Simulation summary

According to HSE06 on r2SCAN geometries, 1/3[1-100](0001) slip in hexagonal aluminum nitride (space group P63mc) (in the glide set, with 10×10²⁰ free holes per cm³) (remark: not checked against measurements; the cell has little or no gap) has an unstable SFE with out-of-plane relaxation only of 2096 mJ/m² and a generalised stacking fault energy at complete slip, with relaxation restricted to the normal direction of 236 mJ/m².

At the r2SCAN-D4//ωB97X-D3(BJ) level, the gas-phase ion-pair formation e⁻ + MoO2Cl2(SMe2) → MoO2Cl(SMe2)⁺ + Cl⁻ + e⁻ (remark: not checked against measurements) shows a 0 K thermochemical limit for the reaction of 7.06 eV.

At the rev-vdW-DF2 level, a 4-atom Co cluster on the bare MgO(100) surface (lowest form found, unreacted with the surface) (remark: the same calculation in r2SCAN+rVV10 missed its lab check) shows a −E_form per atom of the adsorbed cluster, relative to isolated adatoms (positive = stable) of 1.57 eV, an energy to remove one atom from the cluster as an isolated adatom of 2.31 eV, a ΔE per atom relative to bulk metal of 2.28 eV, a per-atom atomization energy of the supported cluster, to free atoms and the bare surface of 2.89 eV and a fragmentation energy into adsorbed clusters of 2 and 2 atoms of 2.54 eV.

According to HSE, Fe migration by the interstitial mechanism in HfO2 (space group Pca21) (path: the lowest for long-range travel along one line, charge +3) (remark: a change of spin could lower the barrier; a rival form or path lies close; not checked against measurements) has a migration volume (positive if pressure raises the barrier) of -2.6 Å³.